Lu-substituted wurtzite GaN (33.3% cation-site substitution), zero stress, single Ga$_{32}$Lu$_{16}$N$_{48}$ SQS, monodomain state
functional: DFT (PBEsol)
remark: the same calculation in r2SCAN+rVV10 missed its lab check
piezoelectric charge constant d33: 14.5 pm/V
piezoelectric charge constant d31: -6.0 pm/V
piezoelectric charge constant d15: -4.1 pm/V
d33,f (clamped film, along c): 8.04 pm/V

sinoite (disilicon dinitride oxide), substitutional C on the N site next to the N vacancy, charge +3, spin 1/2, about C1 symmetry, nucleus: Si with 1 O at 1.61 Å and 3 N at 1.71 to 1.74 Å, 4.43 Å from the atom with the most spin
functional: r²SCAN on HSE06 geometries
remark: the isotropic part lacks core polarization
Fermi-contact hyperfine coupling a for silicon-29: -5.37 MHz
silicon-29 dipolar hyperfine coupling constant (A∥ − A$_{iso}$)/2: -0.68 MHz